* Rh4Pt4Sn (I4/mmm, no. 139): r2SCAN formation energy -0.15 eV per atom
* Zn2(SO3)(SO4) (P-1, no. 2): r2SCAN formation energy -1.44 eV per atom
* lithium potassium tungstate (KLiWO4) (Cc, no. 9): r2SCAN formation energy -2.40 eV per atom
* Pd4Pt3Ag (C2/m, no. 12): r2SCAN formation energy -0.01 eV per atom
* RhSbO4 (Cmmm, no. 65): r2SCAN formation energy -1.27 eV per atom
* RaSrGa4O8 (Imm2, no. 44): r2SCAN formation energy -2.45 eV per atom
* Sc6CoSe2 (P-62m, no. 189): r2SCAN formation energy -0.83 eV per atom
* platinum triiodide (PtI3) (C2/c, no. 15): r2SCAN+rVV10 formation energy -0.18 eV per atom [measured: Pt2I6 (phase not stated): formation enthalpy -168 kJ/mol]
* NbSbTe4 (Cmc2_1, no. 36): r2SCAN+rVV10 formation energy -0.23 eV per atom
* BaPt4CuSn2 (R-3m): r2SCAN formation energy -0.56 eV per atom
* VSbF10 (P-1, no. 2): r2SCAN+rVV10 formation energy -2.71 eV per atom
* TiP2Se6 (Fdd2, no. 43): r2SCAN+rVV10 formation energy -0.50 eV per atom